DFT results

A Ga atom (bonded to 5 O; 3.41 Å from the defect) at an O vacancy holding two H (charge 0; as two H on metals; the missing O was bonded to 1 In and 2 Ga; nearest metals Ga at 1.9 Å, In at 2.4 Å, In at 3.1 Å, Ga at 3.3 Å and Ga at 3.4 Å) in amorphous indium gallium oxide with an atomic In:Ga ratio of 1:2 was studied in LAK on r²SCAN geometries (remark: such values missed their lab check; a learned potential made the glass; includes a lasting rearrangement of the glass), where its quadrupole coupling C_Q of ⁷¹Ga equals -14.9 MHz.

Within HSE06 on r²SCAN geometries, a Ga atom (bonded to 4 O; 3.93 Å from the defect) at an O vacancy (charge +2; the missing O was bonded to 1 In, 1 Ga and 1 Zn; nearest metals In at 2.3 Å, Zn at 2.4 Å, Ga at 2.7 Å, Zn at 2.9 Å and Zn at 3.5 Å) in low-density a-InGaZnO4 (ρ = 4.75 g/cm³) (remark: such values missed their lab check; a learned potential made the glass; includes a lasting rearrangement of the glass) is found to have a quadrupole coupling C_Q of ⁷¹Ga of -25.9 MHz.

Within LAK on r²SCAN geometries, a Ga atom (bonded to 4 O at 1.85 to 1.87 Å) in amorphous gallium zinc oxide with an atomic Ga:Zn ratio of 2:1 (defect-free, quenched sample 2) (remark: such values missed their lab check; a learned potential made the glass) is found to have a quadrupole coupling C_Q of ⁷¹Ga of 12.7 MHz.

A Ga atom (neighbours O at 1.81, 1.83, 1.83 and 1.92 Å; nearest metal Zn at 3.24 Å; 2.41 Å from the defect) at interstitial H (charge +1; as a hydroxyl; nearest metals Zn at 2.2 Å, Ga at 2.4 Å, In at 2.5 Å, In at 2.8 Å and In at 2.9 Å) in a-InGaZnO (In:Ga:Zn = 5:1:3) was studied in DFT-r2SCAN (remark: such values missed their lab check; a learned potential made the glass), where its quadrupole coupling C_Q of ⁷¹Ga equals 20.4 MHz and its field-gradient asymmetry η equals 0.47.

A Ga atom (bonded to 5 O at 1.88 to 2.06 Å) in a-InGaZnO (In:Ga:Zn = 1:4:1) (defect-free, quenched sample 1) was studied in HSE06 on r²SCAN geometries (remark: such values missed their lab check; a learned potential made the glass), where its quadrupole coupling C_Q of ⁷¹Ga equals 27.3 MHz.

Within LAK on r²SCAN geometries, a Ga atom (bonded to 4 O; 2.84 Å from the defect) at an O vacancy (charge 0; the missing O was bonded to 2 In and 1 Ga; nearest metals In at 1.6 Å, In at 1.8 Å, In at 2.7 Å, Ga at 2.8 Å and Ga at 3.4 Å) in a-InGaZnO (In:Ga:Zn = 2:1:1) (remark: such values missed their lab check; a learned potential made the glass) is found to have a quadrupole coupling C_Q of ⁷¹Ga of 31.5 MHz.

A Ga atom (neighbours O at 1.86, 1.89, 1.95 and 2.11 Å; H at 1.70 Å; nearest metal Zn at 2.87 Å; 1.7 Å from the defect) at an O vacancy holding one H (charge -1; as H on metal; the missing O was bonded to 3 Ga and 1 Zn; nearest metals Ga at 2.0 Å, Ga at 2.2 Å, Ga at 2.4 Å, Zn at 2.4 Å and Ga at 3.0 Å) in amorphous In-Ga-Zn oxide (In:Ga:Zn = 1:3:2) was studied in DFT-r2SCAN (remark: such values missed their lab check; a learned potential made the glass; it may ionize in a larger cell; metals trap two of the electrons, and in HSE06 such forms are almost never as stable as charge +1; includes a lasting rearrangement of the glass), where its quadrupole coupling C_Q of ⁷¹Ga equals 8.9 MHz and its field-gradient asymmetry η equals 0.31.

Within LAK on r²SCAN geometries, a Ga atom (bonded to 5 O; to 4 O without the defect; 3.42 Å from the defect) at interstitial H (charge -1; as H on metal; nearest metals Ga at 1.6 Å, Ga at 2.1 Å, Ga at 3.0 Å, Ga at 3.1 Å and Zn at 3.3 Å) in amorphous Ga-Zn oxide (Ga:Zn = 5:1) (remark: such values missed their lab check; a learned potential made the glass; usually not the lowest form at this charge; includes a lasting rearrangement of the glass) is found to have a quadrupole coupling C_Q of ⁷¹Ga of 12.1 MHz.

A Ga atom (bonded to 4 O at 1.83 to 1.88 Å) in a-InGaZnO (In:Ga:Zn = 4:1:1) (defect-free, quenched sample 2) was studied in HSE06 on r²SCAN geometries (remark: such values missed their lab check; a learned potential made the glass), where its quadrupole coupling C_Q of ⁷¹Ga equals 11.8 MHz.

A Ga atom (neighbours O at 1.82, 1.85 and 1.86 Å; H at 1.60 Å; nearest metal Ga at 3.05 Å; 1.6 Å from the defect) at interstitial H (charge -1; as H on metal; nearest metals Ga at 1.6 Å, In at 1.9 Å, Ga at 2.7 Å, In at 2.9 Å and Ga at 3.0 Å) in amorphous In-Ga oxide (In:Ga = 1:1) was studied in HSE06 on r²SCAN geometries (remark: such values missed their lab check; a learned potential made the glass; usually not the lowest form at this charge), where its quadrupole coupling C_Q of ⁷¹Ga equals 17.1 MHz and its field-gradient asymmetry η equals 0.19.

Within DFT-r2SCAN, a Ga atom (bonded to 4 O; to 5 O without the defect; 2.68 Å from the defect) at an O vacancy holding one H (charge +1; as H on metal; the missing O was bonded to 3 Ga; nearest metals Ga at 1.7 Å, Ga at 2.7 Å, Zn at 3.2 Å, Ga at 3.3 Å and Zn at 3.5 Å) in amorphous In-Ga-Zn oxide (In:Ga:Zn = 1:2:1) (remark: such values missed their lab check; a learned potential made the glass) is found to have a quadrupole coupling C_Q of ⁷¹Ga of -14.5 MHz and a field-gradient asymmetry η of 0.52.

Within DFT-r2SCAN, a Ga atom (bonded to 4 O; 3.58 Å from the defect) at an O vacancy holding one H (charge -1; as H on metal; the missing O was bonded to 2 In and 2 Ga; nearest metals In at 2.0 Å, In at 2.3 Å, Ga at 2.3 Å, Ga at 2.3 Å and In at 2.9 Å) in amorphous In-Ga-Zn oxide (In:Ga:Zn = 3:2:1) (remark: such values missed their lab check; a learned potential made the glass; it may ionize in a larger cell; metals trap two of the electrons, and in HSE06 such forms are almost never as stable as charge +1) is found to have a quadrupole coupling C_Q of ⁷¹Ga of 25.0 MHz and a field-gradient asymmetry η of 0.74.

A Ga atom (bonded to 5 O; 3.27 Å from the defect) at an O vacancy (charge +2; the missing O was bonded to 3 Ga; nearest metals Ga at 2.2 Å, Ga at 2.3 Å, Ga at 2.7 Å, Ga at 3.3 Å and Ga at 3.8 Å) in amorphous Ga2O3 was studied in LAK on r²SCAN geometries (remark: such values missed their lab check; a learned potential made the glass), where its quadrupole coupling C_Q of ⁷¹Ga equals 7.9 MHz.

Within HSE06 on r²SCAN geometries, a Ga atom (bonded to 5 O; to 4 O without the defect; 2.46 Å from the defect) at interstitial H (charge +1; as a hydroxyl; nearest metals Zn at 2.4 Å, Ga at 2.4 Å, Ga at 2.5 Å, Ga at 2.5 Å and Zn at 2.6 Å) in amorphous In-Ga-Zn oxide (In:Ga:Zn = 1:3:6) (remark: such values missed their lab check; a learned potential made the glass; includes a lasting rearrangement of the glass) is found to have a quadrupole coupling C_Q of ⁷¹Ga of -17.4 MHz.

Within DFT-r2SCAN, a Ga atom (bonded to 4 O; 2.54 Å from the defect) at an O vacancy (charge +2; the missing O was bonded to 2 In and 1 Ga; nearest metals In at 2.2 Å, Ga at 2.5 Å, Zn at 3.2 Å, Zn at 3.3 Å and In at 3.3 Å) in amorphous In-Ga-Zn oxide (In:Ga:Zn = 5:1:6) (remark: such values missed their lab check; a learned potential made the glass; includes a lasting rearrangement of the glass) is found to have a quadrupole coupling C_Q of ⁷¹Ga of 25.1 MHz and a field-gradient asymmetry η of 0.65.

A Ga atom (bonded to 4 O; 3.38 Å from the defect) at an O vacancy holding one H (charge -1; as H on metal; the missing O was bonded to 2 In, 1 Ga and 1 Zn; nearest metals Zn at 1.9 Å, Ga at 2.0 Å, In at 2.1 Å, In at 2.4 Å and Ga at 3.4 Å) in amorphous In-Ga-Zn oxide (In:Ga:Zn = 3:1:2) was studied in HSE06 on r²SCAN geometries (remark: such values missed their lab check; a learned potential made the glass; it may ionize in a larger cell; metals trap two of the electrons, and in HSE06 such forms are almost never as stable as charge +1), where its quadrupole coupling C_Q of ⁷¹Ga equals 19.4 MHz.